Fe2PdB2 (P4/mbm) was studied in HSE06 (remark: doubtful: it includes the strain energy of another functional's geometry), where its E_form equals -0.02 eV per atom.
Within BLYP, Mg4CdZnS6 (P2/m) is found to have an E_form of -1.16 eV per atom.
Within PBEsol, AlAsS2 (P2/c) is found to have an E_form of -0.58 eV per atom.
IrCoNi4Al6 (I4mm) was studied in PBEsol, where its E_form equals -0.69 eV per atom.
Cs2MgZnAg2S4 (C222) was studied in LDA, where its E_form equals -0.98 eV per atom.
Pu3Ge (P4mm) was studied in r²SCAN, where its E_form equals -0.59 eV per atom.
SrSn2NiF8 (P2/m) was studied in PBEsol, where its E_form equals -2.42 eV per atom.
Within HSE06, MnCoLi2 (P4/mmm) (remark: doubtful) is found to have an E_form of 0.14 eV per atom.